Simulation summary

With r2SCAN, we obtain for Mg8RhAg2 (space group C2/m) an ε″ (interband, 3 eV) of 8.0 and an ε″ (interband, 5 eV) of 2.3.
Calculations on TiNbAl2 (space group P4/mmm) with r2SCAN yield a plasma energy of 5.26 eV, a root-mean-square Fermi velocity of 5.65 ×10⁵ m/s, a product of resistivity and mean free path of 10.5 ×10⁻¹⁶ Ω m², a ħω_p,min of 5.10 eV, a highest plasma frequency ωp in any direction of 5.56 eV and a ρ × λ (best axis) of 9.31 ×10⁻¹⁶ Ω m².
Calculations on Sr3Ni4In4 (space group I-43m) with r2SCAN yield an enthalpy of formation of -0.33 eV/atom.
Calculations on Ca4P2Te (space group Fd-3m) with r2SCAN+rVV10 yield an electric field gradient Vzz at Ca of -0.80 ×10²¹ V/m², an EFG asymmetry parameter η at the Ca site of 0.00, a Ca quadrupolar coupling constant CQ (absolute value) of 0.787 MHz, a Ca NQR frequency ν_NQR (highest line) of 0.169 MHz, an electric field gradient Vzz at P of -1.32 ×10²¹ V/m² and an EFG asymmetry parameter η at the P site of 0.00.